First-principles data

[LAK on r²SCAN geometries] amorphous InGaZnO4 (cooled at 270 K/ps), O atom (bonded to 1 In, 1 Ga and 1 Zn at 1.84 to 2.02 Å), defect-free, quenched sample 7 (remark: such values missed their lab check; a learned potential made the glass): nuclear quadrupole coupling constant C_Q of ¹⁷O = 4.68 MHz